Calculated properties

compound	symmetry	system	functional	result
EuGe2-type barium disilicide	-	+1.5% biaxial strain in the (10-10) plane	SevenNet-0 (machine-learned potential)	strain energy 0.996 meV atom⁻¹; half-trace of the in-plane stress tensor (compression negative) 0.429 GPa
zinc zirconate	No. 62	-	MACE-MPA-0 (machine-learned potential)	volume per atom 12 A^3/atom
Na2ZnO2	Ibam	-	HSE06	computed minimum vertical band gap 3.103 eV
Ni3Zr5	No. 123	on the lattice of Ti5Ni3	WC	average DOS within approximately ±0.2 eV of the Fermi level 0.827 states/eV per atom